{"compound": "TiMgK2Te4", "space_group": "I-42m", "method": "DFT (PBEsol)", "remark": "doubtful", "ε(0)": 10.9}